Q: What does DFT-r2SCAN give for YScInN3 [I4mm] (+2% biaxial strain in the (100) plane) (remark: doubtful)?
A: The mean electron mass is 0.34 electron masses.

Q: What does DFT-PBEsol give for Hf$_2$ScKO$_6$ [P4/mmm, tetragonal] (remark: doubtful)?
A: The mean electron mass is 0.86 electron masses.

As measured, SiO2 (amorphous) has an electron mass of 0.5 m_e (film, tunnelling effective mass, thermally grown thin oxide, Fowler-Nordheim tunnelling).
Q: What does PW91 give for low quartz (SiO$_2$) ((0001) biaxial strain, ε = +2.4%)?
A: The mean electron mass is 0.73 electron masses.

Q: What does r2SCAN+rVV10 give for ordered Sn$_{0.75}$Si$_{0.25}$O$_2$ [Pmmm, orthorhombic] (ε$_{biax}$ = +2% in the (010) plane, all other strains zero)?
A: The mean electron mass is 0.19 electron masses.